Simulation summary

Formula; Space group; lab value; Functional; Remark; Calculated density [g/cm^3]
Hf4CuSnC2; P-6m2; -; r2SCAN; -; 11.7
GaZn₃Sc₃; Imm2, orthorhombic; -; r2SCAN; -; 5.18
Al₂SiO; I4̄2d, tetragonal; -; r2SCAN; elastically unstable; 2.63
NbMn4Ru; F-43m; -; r2SCAN; -; 8.57
tetragonal Ni₂BaP₄; -; -; r2SCAN; elastically unstable; 5.12
TaSe₅; Cmcm, orthorhombic; -; r²SCAN+rVV10; -; 6.42
PuTl₂Br₆; P3̄1m, trigonal; -; r²SCAN+rVV10; -; 5.45
Sc6PtTe2; P-62m; -; r2SCAN; -; 5.98
TaMgLaBaO₆; F4̄3m, cubic; -; r2SCAN; -; 7.35
TiHf₂C₂; Pmmn, orthorhombic; -; r2SCAN; -; 10.1
In₂Sc₅Si₂; Cmce, orthorhombic; -; r2SCAN; -; 4.43
PdTi₃C; I4/mcm, tetragonal; -; r2SCAN; -; 6.13
BiTeO₄; C2/c, monoclinic; -; r2SCAN; -; 7.64
ZnPd₄Ba₂As₃; P4̄m2, tetragonal; -; r2SCAN; -; 7.87
Ru₃VTi₂; P4/mmm, tetragonal; -; r2SCAN; -; 8.85
TiAsO₄; Cm, monoclinic; -; r²SCAN+U; -; 3.96
MgCuSrF₆; P3̄1c, trigonal; -; r2SCAN; -; 3.86
La6FeCoSn2; I4mm; -; r2SCAN; -; 6.76
Ni₂CaSb₂; P4/nmm, tetragonal; -; r2SCAN; -; 6.76
InFeRh₂; Fm3̄m, cubic; -; r2SCAN; -; 10.5
TiFe3Al2; P4/mmm; -; r2SCAN; -; 6.05
BiAg₇F₁₂; R3̄, rhombohedral; -; r2SCAN; -; 6.40
Ir₆MgP₄; P6̄m2, hexagonal; -; r2SCAN; -; 13.9
Ta3C2; P-3m1; -; r2SCAN; -; 14.8
In₅Zr₄Mg; P4/mmm, tetragonal; -; r2SCAN; -; 7.26
Bi₂Zn₂Ca; P3̄m1, trigonal; -; r²SCAN+rVV10; -; 7.27
SnAgF₅; C2/c, monoclinic; -; r2SCAN; -; 4.62
GaAu₃Sr₂Ge₄; P4̄m2, tetragonal; -; r2SCAN; -; 8.73
Ag3AsS3; R3c; density = 5.6 g/cm³ (proustite, specific gravity, rounded); r2SCAN; -; 5.41
Tm₂PbS₄; Pnma, orthorhombic; -; r2SCAN; -; 6.71
CuBaBSe₃; C2/m, monoclinic; -; r²SCAN+rVV10; -; 5.13
CoCu₂YSr₂O₇; Ima2, orthorhombic; -; r²SCAN+U; -; 5.59